Crystal & Space group & System & Method & Result \\
\hline
CoFe2In3AlO10 & R3m & - & r2SCAN+U & energy relative to competing phases 35 meV atom⁻¹ \\
Bi2As2Se3 & R-3m & - & r2SCAN+D4 & net spin moment 0.00 Bohr magnetons per atom \\
Cu3Zn3In & P21/m & - & DFT-r2SCAN & atomic volume 14.4 Å^3/atom \\
Mg4BeSi5F30 & P1 & - & DFT-r2SCAN & atomic volume 11.0 Å^3/atom \\
BaNi2SiO6 & C2/m & - & r2SCAN+U & heat of formation -2.10 eV/atom \\
Sr6LaCuAl4Os4O24 & P1 & - & r2SCAN+U & stabilization energy of the most stable spin configuration found, collinear or not, relative to the trial's own configuration 0.0 meV per magnetic atom; frozen-geometry noncollinear (NCL) energy gain 0.0 meV per magnetic atom; energy lowering from the most stable collinear to a non-collinear spin structure 0.0 meV per magnetic atom; noncoplanar energy gain ΔE vs. the lowest collinear or coplanar spin arrangement 0.0 meV per magnetic atom; energy gain of the most stable spin configuration, collinear or otherwise, over ferromagnetic alignment 80 meV per magnetic atom; μ₀M (noncollinearity allowed) 0.00 T \\
Hf6Zr2C & Pmn21 & no spin & DFT-r2SCAN & calculated E_g 0.00 eV \\
TlPb2BiTeSe3 & Pmmm & - & r2SCAN+rVV10 & ρ 8.31 g/cm^3; energy of cohesion 3.15 eV/atom; electronic DOS g(E_F) 0.198 per eV per atom \\
ilmenite-type MgMnO3 & - & - & r2SCAN+U & shear modulus G 103 GPa; elastic modulus 260 GPa \\
NaCrTe2 & P63/mmc & - & DFT-r2SCAN & atomic volume 26.8 Å^3/atom \\
Sc2V5Fe4Ni2Sb7 & I-4m2 & - & DFT-PBEsol & heat of formation -0.39 eV/atom \\
Zn3GeO5 & P21/c & - & DFT-r2SCAN & ρ 4.94 g/cm^3; energy relative to competing phases 71 meV atom⁻¹; energy of cohesion 4.16 eV/atom \\